First-principles data

Task: estimate the MACE-MPA-0 (machine-learned potential) result for SnNi4V4Si3 (P-43m) (uniaxial strain ∥ [111]: -2.4%, transverse dimensions constant).
Answer: energy relative to the unstrained structure 6.465 meV per atom and uniaxial normal stress (compression negative) -6.099 GPa

Q: What does MACE-MPA-0 (machine-learned potential) give for Ni3Co2Si10 (Immm) (+0.8% uniaxial deformation along [010])?
A: The energy relative to the unstrained structure is 0.295 meV per atom and the uniaxial normal stress (compression negative) is 0.892 GPa.

Q: What does GFN1-xTB (tight binding) give for SnSi4C5 (P3m1) (-2% uniaxial deformation along [0001])?
A: The energy relative to the unstrained structure is 5.880 meV per atom and the uniaxial normal stress (compression negative) is -8.132 GPa.

Q: What does PET-OMAD-S (machine-learned potential) give for Al3GaSc4N8 (Pm) (-2% uniaxial deformation along [100])?
A: The energy relative to the unstrained structure is 5.295 meV per atom and the uniaxial normal stress (compression negative) is -8.614 GPa.

Task: estimate the LDA result for Al2CS (R3m) (uniaxial strain ∥ [11-20]: +2%, transverse dimensions constant).
Answer: energy relative to the unstrained structure 3.839 meV per atom and uniaxial normal stress (compression negative) 4.444 GPa

Task: estimate the SevenNet-0 (machine-learned potential) result for tantalum pentoxide (Pmm2) (+3% [100]/[001] shear strain) (remark: doubtful).
Answer: energy relative to the unstrained structure 2.284 meV per atom and shear stress component 2.033 GPa

Task: estimate the PBE result for AlBN2 (P-4m2) ((100) biaxial strain, ε = -2%).
Answer: energy relative to the unstrained structure 13.97 meV per atom and mean biaxial stress (tension positive) -13.79 GPa

Task: estimate the PBEsol result for SnTa3S6 (P63/mcm) (ε_biax = -2.4% in the (11-20) plane, all other strains zero).
Answer: energy relative to the unstrained structure 13.40 meV per atom and mean biaxial stress (tension positive) -4.443 GPa

Task: estimate the GFN1-xTB (tight binding) result for zincblende aluminum phosphide ((001) biaxial strain, ε = +0.8%).
Answer: energy relative to the unstrained structure 0.862 meV per atom and mean biaxial stress (tension positive) 0.764 GPa

Q: What does MACE-MPA-0 (machine-learned potential) give for barium iron tantalate (P4/mmm) (+2.4% uniaxial deformation along [100]) (remark: not the ground state)?
A: The energy relative to the unstrained structure is 4.867 meV per atom and the uniaxial normal stress (compression negative) is 4.520 GPa.

Q: What does Tersoff (force field) give for Ge3Si (P-4m2) (+1.5% [100]/[001] shear strain)?
A: The energy relative to the unstrained structure is 1.048 meV per atom and the shear stress component is 1.022 GPa.

Task: estimate the PBE+D3(BJ) result for WMoS2Se2 (P-6m2) (-4.5% biaxial strain in the (0001) plane, other dimensions held).
Answer: energy relative to the unstrained structure 69.45 meV per atom and mean biaxial stress (tension positive) -14.52 GPa